DFT results

With DFT-r2SCAN, we obtain for CuSc3O6 (P-31m) a formation energy from the elements of -2.88 eV atom⁻¹.

Calculations on CaZnHf2N4 (Cmcm) with DFT-r2SCAN yield an average volume per atom of 12.5 Å^3/atom.

Calculations on BaCu3NbO5 (P1, no. 1) (no spin) with DFT-r2SCAN yield an average volume per atom of 14.3 Å^3/atom.

Calculations on ScVWO7 (P21/c, no. 14) with r2SCAN+rVV10 yield a calculated Eg of 2.31 eV.

With DFT-r2SCAN, we obtain for TaWMn4AlSn (R3m, no. 160) a maximum local moment m_max of 3.37 μ_B, a magnetisation μ0M of 1.01 T, a spin polarization ratio at the Fermi energy (absolute value) of 7 % and an energy change from FM to the most stable non-FM ordering of 139 meV per magnetic atom.

Calculations on Li5Fe3Co2RuAs6 (Pmm2, no. 25) (double counting: fixed, bands: pbesol, kelvin: 600) with PBEsol+DMFT at 600 K with a fixed double counting, paramagnetic yield a DMFT-calculated electronic gap of the paramagnet of 0.0 eV, a DMFT quasiparticle mass enhancement m*/mb of 2.13, a DMFT electronic specific heat coefficient per formula unit of 52.8 mJ/(mol K²), a maximum persistent local magnetic moment along one axis in the paramagnetic state (DMFT) of 1.14 μ_B and a largest instantaneous local magnetic moment along one axis from DMFT of 2.12 μ_B.

Calculations on VCu (P4/mmm) with DFT-r2SCAN yield a ρ_calc of 7.50 g/cm3, a cohesive energy Ec of 4.25 eV atom⁻¹ and a DOS(EF) of 0.728 per eV per atom.

Calculations on Ga2O(CN2)2 (Cmc21, no. 36) with r2SCAN+rVV10 yield a total magnetic moment per atom of 0.00 μB/atom.

With r2SCAN+rVV10, we obtain for BiSc2F3 (P2/m, no. 10) an average volume per atom of 20.4 Å^3/atom.

Calculations on LiBiCdGeTe4 (Pmmm) with r2SCAN+rVV10 yield a modulus of rigidity (G) of 30 GPa and a tensile modulus of 75 GPa.

With DFT-r2SCAN, we obtain for WFeSi (Pnma) a modulus of rigidity (G) of 105 GPa and a tensile modulus of 274 GPa.

With DFT-r2SCAN, we obtain for Ba2SnMo2N4 (Pmc21, no. 26) a total magnetic moment per atom of 0.00 μB/atom.

Calculations on Cu4OsNb3O12 (R-3, no. 148) with r2SCAN+U yield a maximum local moment m_max of 1.16 μ_B, a magnetisation μ0M of 0.00 T and an energy change from FM to the most stable non-FM ordering of -86 meV per magnetic atom.

With r2SCAN+DMFT at 600 K with a fixed double counting, paramagnetic, we obtain for Ti3MnC4 (Pm-3m, no. 221) (double counting: fixed, bands: r2scan, kelvin: 600) a DMFT-calculated electronic gap of the paramagnet of 0.0 eV, a maximum persistent local magnetic moment along one axis in the paramagnetic state (DMFT) of 2.47 μ_B and a largest instantaneous local magnetic moment along one axis from DMFT of 2.85 μ_B.

With DFT-r2SCAN, we obtain for SrMgIn2O5 (Pnnm, no. 58) a calculated Eg^dir of 2.85 eV.

With DFT-r2SCAN, we obtain for GeRuO4 (P-421m, no. 113) a total magnetic moment per atom of 0.00 μB/atom.

With r2SCAN+rVV10, we obtain for NiCoTe3 (Imma) an average volume per atom of 21.9 Å^3/atom.

With r2SCAN+rVV10, we obtain for Cr4Sb2P3 (Pmn21, no. 31) (remark: the magnetic order is undecided) a total magnetic moment per atom of 0.33 μB/atom.

With DFT-r2SCAN, we obtain for Ca2SnPF3 (R-3m, no. 166) a calculated Eg^dir of 1.26 eV.

With r2SCAN+rVV10, we obtain for ScCoBi7 (R3m, no. 160) a calculated Eg of 0.00 eV.

Calculations on YCoSi (P63/mmc, no. 194) with DFT-r2SCAN yield a K0 of 114 GPa.

Calculations on CaF2 (P4/mmm) with DFT-r2SCAN yield a modulus of rigidity (G) of 44 GPa and a tensile modulus of 113 GPa. When CaF2 (Fm-3m) is measured, the Young's modulus is 110 GPa. When CaF2 (phase not stated) is measured, the shear modulus is 43.9 GPa (polycrystal, 195 K, Hill average computed from single-crystal elastic constants).

With DFT-r2SCAN, we obtain for In3C2F (P3) a ρ_calc of 5.60 g/cm3, a cohesive energy Ec of 4.47 eV atom⁻¹ and a DOS(EF) of 0.25 per eV per atom.

With DFT-r2SCAN, we obtain for Y2ZnGeO6 (Pna21) a total magnetic moment per atom of 0.00 μB/atom.

Calculations on Hf2SiN4 (Fd-3m) with DFT-r2SCAN yield a ρ_calc of 9.08 g/cm3, an energy above the lowest-energy combination of other phases of 257 meV/atom, a cohesive energy Ec of 6.64 eV atom⁻¹ and a DOS(EF) of 0.11 per eV per atom.

With DFT-HSE06, we obtain for Zr3SiO8 (I-42m, no. 121) a calculated Eg of 5.66 eV.

Calculations on CoMnBO5 (P21/c) with r2SCAN+U yield a formation energy from the elements of -1.86 eV atom⁻¹.

With DFT-r2SCAN, we obtain for a (120) slab of NaSbO3 (I41, no. 80) (remark: perhaps lowered by a distortion) a γ_surf of 0.59 J m-2.

With DFT-r2SCAN, we obtain for a (10-10) slab of WRe2Os2C2 (P63/mmc, no. 194) a γ_surf of 3.62 J m-2.

Calculations on HfTi2C3 (Immm) with DFT-r2SCAN yield a K0 of 252 GPa.

With DFT-r2SCAN, we obtain for Sr2CoSe4 (P21/c, no. 14) (remark: the magnetic order is undecided) a maximum local moment m_max of 0.23 μ_B, a magnetisation μ0M of 0.01 T, a spin polarization ratio at the Fermi energy (absolute value) of 23 % and an energy change from FM to the most stable non-FM ordering of 0.0 meV per magnetic atom.

With DFT-HSE06, we obtain for marcasite LiO2 (Pnnm) a calculated Eg^dir of 2.38 eV.